hybrid DFT (HSE06) run on Si on Hf's site near the interface of monoclinic HfO2(001) on amorphous SiO2, 0.4 Å into the monoclinic HfO2 from interface 2, at a site bonded to 7 O (remark: one site in one model; this method missed its lab check) finished: isotropic Hf-177 hyperfine coupling of the atom with the most spin (charge state -1) = 267.3 MHz